{"compound": "Im-3m Na(100) on P4/mmm CoPt(001)", "method": "r2SCAN+rVV10", "ideal work of separation [J/m2]": 1.90, "minimum distance across the interface d_min [Å]": 2.83, "junction contact potential [eV]": -2.55}
{"compound": "monoclinic LiTa₃O₈(010)/trigonal CaSb₂O₆(112̄0)", "method": "r2SCAN+rVV10", "ideal work of separation [J/m2]": 2.03, "minimum distance across the interface d_min [Å]": 1.96, "interface dipole potential step ΔV [eV]": -0.0906}
{"compound": "Bi₂TeSe₂ (2L)", "method": "r2SCAN+rVV10", "remark": "this method failed a lab check: work of separation", "W_sep [J/m2]": 0.297}
{"compound": "P21/c MoO2(10-1) on C2/m Ca3V2O8(100)", "method": "r2SCAN+rVV10", "remark": "this method failed a lab check: work of separation", "ideal work of separation [J/m2]": 1.12}
{"compound": "orthorhombic NiGe(001)/cubic Cu₃Au(100)", "method": "r2SCAN+rVV10", "ideal work of separation [J/m2]": 2.79, "minimum distance across the interface d_min [Å]": 2.31, "junction contact potential [eV]": -0.0252}
{"compound": "cubic LaRu₂(110)/rhombohedral Ga₂O₃(011̄2)", "method": "r2SCAN+rVV10", "remark": "this method failed a lab check: work of separation", "ideal work of separation [J/m2]": 2.26}
{"compound": "tetragonal Sn(100)/hexagonal NdGa₂(101̄1)", "method": "r2SCAN+rVV10", "ideal work of separation [J/m2]": 1.51, "minimum distance across the interface d_min [Å]": 2.76, "junction contact potential [eV]": 0.132}
{"compound": "Fm-3m Ag(100) on R-3m Ca2PI(10-14), fit 2", "method": "r2SCAN+rVV10", "remark": "this method failed a lab check: work of separation", "ideal work of separation [J/m2]": 0.945}